DFT results

Calculations on CaAgAs in P-62m, No. 189 (+0.8% (0001) biaxial strain) with DFT-PBE yield a strain energy of 0.932 meV/atom and an avg. in-plane stress (+ = tension) of 0.887 GPa.